Calculated properties

formula  case  functional  remark  result
amorphous Ru50Ta50 with one Ta atom replaced by Al  unweighted average over sites  r²SCAN  not checked against measurements; a learned potential made the glass; only 2 sites gave a value  substitution energy (against bulk Al and bulk Ta) -0.26 eV
H_O (one H on an O site) in amorphous In-Sn-Zn oxide with In:Sn:Zn = 3:1:2  avg. over sites  DD-PBE0  a learned potential made the glass; not checked against measurements; leaves out levels buried in the valence band, so may be too shallow; some of its traps are shallow in r2SCAN, and may ionise in a larger cell  filled Kohn-Sham defect level relative to the conduction band minimum (charge -1) -1.12 eV
near-interface Al_In plus H in an a-Al2O3/a-In3GaZn2O8 stack  at a depth of 2.3 Å in amorphous In3GaZn2O8 from interface 1  HSE  one site in one model  net spin moment (charge state +1) 0.00 μB
gas-phase reaction TeEt2 → TeHEt + C2H4  -  transition-state theory on PBE0-D3(BJ)  not checked against measurements  log10 of the high-pressure rate constant in s⁻¹ (200 °C) -12.1; log10 of the high-pressure rate constant in s⁻¹ (300 °C) -7.5; log10 of the high-pressure rate constant in s⁻¹ (400 °C) -4.3
amorphous Ga2O3  O atom (neighbours Ga at 1.80 Å (which has 4 O), Ga at 1.81 Å (5 O), Ga at 1.93 Å (5 O); H at 2.21 Å; 2.21 Å from the defect) at interstitial H (charge 0; as H on metal; nearest metals Ga at 1.8 Å, Ga at 2.2 Å, Ga at 2.6 Å, Ga at 2.8 Å and Ga at 3.4 Å)  r²SCAN  a learned potential made the glass; this form is never the stable one in HSE06  net s spin on the atom (in its PAW sphere) 0.004 electrons; net p spin on the atom (in its PAW sphere) 0.042 electrons
Cl on O's site in amorphous InGaZnO4  at an O site originally bonded to Zn at 1.96 Å, In at 2.03 Å, In at 2.08 Å  HSE06 (relaxed in HSE06)  a learned potential made the glass; not checked against measurements; one site in one model  reaction energy of filling the O vacancy (negative if favourable) (from ½Cl2, charge 0 when empty and +1 when filled, Fermi level at the conduction band minimum) -1.59 eV; reaction energy of filling the O vacancy (negative if favourable) (from ½Cl2, charge +2 when empty and +1 when filled, Fermi level at the conduction band minimum) -1.78 eV
model 2 of the a-SiO2/a-InGaZnO4 interface with a nearby oxygen vacancy  1.2 Å into the amorphous InGaZnO4 from interface 1, total charge 0, reaction: the O vacancy + H2 → 2 H on its cations  r2SCAN + transition-state theory with a kT/h prefactor  one path at one site in one model; not checked against measurements  log10 of the zero-point-corrected forward rate per second (at 125 °C) -0.1; log10 of the zero-point-corrected forward rate per second (at 400 °C) 5.4
gaseous In(OH)3  -  PBE0-D3(BJ)  -  In-O distance (centre to ligand) 1.974 Å; intrinsic atomic orbital charge on the central In 1.42 e; Bader charge on the central In 1.84 e
gaseous Sn(SMe)3  name: tris(methanethiolato)tin  ωB97M-V//ωB97X-D3(BJ)  not checked against measurements  adiabatic ionization energy 6.56 eV
transition state for H diffusion into Co/Si-terminated CoSi2(110)  1.2 H/nm², most stable subsurface site at depth ≤ 2.15 Å ↔ most stable site at depth 2.15–4.3 Å  rev-vdW-DF2  -  largest displacement of a host atom 0.36 Å; strain energy of the host lattice 0.46 eV
CoCp(CO)2 adsorbed on Si(100)-(2×1), with one H on each dimer atom  molecular adsorption, coverage 0.85 nm⁻²  rev-vdW-DF2//r2SCAN+rVV10  not checked against measurements  adsorption energy (negative if bound) -0.39 eV
amorphous mixed oxide of indium, gallium and zinc in the atomic proportions 1:1:4  O atom (neighbours Zn at 1.93 Å (which has 3 O), Zn at 1.96 Å (4 O), In at 2.08 Å (6 O), Zn at 2.25 Å (5 O); 3.24 Å from the defect) at an O vacancy (charge +1; the missing O was bonded to 4 Zn; nearest metals Zn at 1.9 Å, Zn at 1.9 Å, Zn at 2.7 Å, Zn at 2.7 Å and Zn at 3.4 Å)  HSE06 on r2SCAN geometries  a learned potential made the glass; it may ionize in a larger cell; this form is never the stable one in HSE06  net s spin on the atom (in its PAW sphere) 0.004 electrons; net p spin on the atom (in its PAW sphere) 0.029 electrons